Relaxed structures from a DFT study of an SnS-type monolayer of SnSe; at -4% biaxial strain

They can include metastable forms, forms that only their symmetry keeps from distorting, and reference structures, such as a clean host or a free molecule. Many lattices were held, and may come from another functional.

A free-standing sheet (2 Se and 2 Sn atoms), relaxed in r2SCAN+rVV10:
4
Lattice="4.3021 0 0 0 4.0087 0 0 0 17" pbc="T T F"
Se 1.021 0 6.741
Sn 2.599 2.004 7.609
Sn 4.244 0 9.391
Se 1.52 2.004 10.259

A free-standing sheet (2 Se and 2 Sn atoms), relaxed in r2SCAN:
4
Lattice="4.4242 0 0 0 3.9917 0 0 0 17" pbc="T T F"
Se 1.064 0 6.754
Sn 2.65 1.996 7.634
Sn 4.387 0 9.366
Se 1.549 1.996 10.246

A free-standing sheet (2 Se and 2 Sn atoms), relaxed in PBEsol:
4
Lattice="4.0669 0 0 0 4.0677 0 0 0 17" pbc="T T F"
Se 0.901 0 6.733
Sn 2.503 2.034 7.536
Sn 3.967 0 9.464
Se 1.502 2.034 10.267

A free-standing sheet (2 Se and 2 Sn atoms), relaxed in LDA:
4
Lattice="4.0295 0 0 0 4.0302 0 0 0 17" pbc="T T F"
Se 0.885 0 6.752
Sn 2.491 2.015 7.528
Sn 3.918 0 9.472
Se 1.495 2.015 10.248
